Simulation summary

Task: estimate the DFT (r2SCAN) result for an In atom (neighbours O at 2.13, 2.15, 2.17, 2.25 and 2.38 Å; H at 1.92 Å; nearest metal Ga at 3.14 Å; 1.92 Å from the defect) at an O vacancy holding two H (charge +2; as one H on metal and a hydroxyl; the missing O was bonded to 3 In and 1 Zn; nearest metals In at 2.1 Å, In at 2.1 Å, In at 2.6 Å, Zn at 2.7 Å and Ga at 3.2 Å) in amorphous InGaZnO4 (cooled at 3 K/ps) (remark: such values missed their lab check, which had only other elements; a learned potential made the glass).
Answer: C_Q (e²qQ/h) of ¹¹⁵In 183 MHz and η$_Q$ 0.69